Calculated properties

LAK gives Ni₂W [P6/mmm] an enthalpy of formation of 0.13 eV atom⁻¹.

MACE-MPA-0 (machine-learned potential) predicts that OSiTi₄ [P2/m] has an enthalpy of formation of -1.03 eV atom⁻¹.

r2SCAN+SOC predicts that ZrHfN2 [R-3m] has an enthalpy of formation of -1.92 eV atom⁻¹.

LDA gives Cl₅NbRb₂Se [I4mm] (remark: doubtful: it includes the strain energy of another functional's geometry) an enthalpy of formation of -1.67 eV atom⁻¹.

HSE06 gives MgSi₂SrZn₂ [P3̄m1] an enthalpy of formation of -0.25 eV atom⁻¹.

r2SCAN+D3(BJ)-ATM gives C₂GaPV₄ [P6̄m2] an enthalpy of formation of -0.73 eV atom⁻¹.

r²SCAN gives BiNa₂Se₂Te₂Y [P2/m] an enthalpy of formation of -1.25 eV atom⁻¹.

LDA predicts that F₆HgSn [R3̄] has an enthalpy of formation of -2.28 eV atom⁻¹.

PET-OMat-S+D3(BJ) (machine-learned potential) predicts that Cu₂MnSe₄Zr [Fmm2] has an enthalpy of formation of -0.53 eV atom⁻¹.

RPA@r2SCAN gives STi [Cmcm] an enthalpy of formation of -1.62 eV atom⁻¹. Experimentally, STi (NiAs type, P63/mmc) has a formation enthalpy of -271.96 kJ/mol (298 K).

PET-MAD-S 1.6 (machine-learned potential) predicts that PbSnTe₃Tl₂ [Cm] has an enthalpy of formation of -0.37 eV atom⁻¹.

PET-OMat-S (machine-learned potential) gives Mo₄Nb [R3̄m] an enthalpy of formation of -0.06 eV atom⁻¹.

PET-MAD-S 1.6 (machine-learned potential) gives CaCd₂Cs₂Se₄ [C2/m] an enthalpy of formation of -1.38 eV atom⁻¹.

HSE06 gives N₂NbTi [Pmc2₁] (remark: doubtful: it includes the strain energy of another functional's geometry) an enthalpy of formation of -1.34 eV atom⁻¹.

PBEsol predicts that GaMo₂Ti [P4/mmm] has an enthalpy of formation of -0.19 eV atom⁻¹.

vdW-DF3-opt2 gives HfIrCu2 [P4/mmm] an enthalpy of formation of -0.35 eV atom⁻¹.